Computed values

| Compound | System | Method | Remark | ¹¹⁵In quadrupolar coupling constant C_Q [MHz] |
|---|---|---|---|---|
| amorphous In-Ga oxide (In:Ga = 2:1) | In atom (bonded to 5 O; 3.42 Å from the defect) at interstitial H (charge +1; as a hydroxyl; nearest metals Ga at 2.3 Å, In at 2.4 Å, Ga at 2.6 Å, In at 3.0 Å and In at 3.4 Å) | LAK on r2SCAN geometries | such values missed their lab check, which had only other elements; a learned potential made the glass | -129 |